Simulation summary

Formula & Case & Theory & Remark & As-In bond length (min) [Å] & Distance from As to its farthest bonded In neighbor [Å] & Length of the As-Al bond to the adsorbed species [Å] \\
\hline
bare InAs(110) & surface As atom (bonded to 3 In, and to Al of the adsorbate; 0.2 Å below the adsorbate-free surface's top heavy atom; one of 2 alike) beside the adsorbed product of the step AlMe3 → AlMe2* + Me*, coverage 0.64 per nm² & r2SCAN+rVV10 & the product may have lower forms & 2.59 & 2.81 & 2.57 \\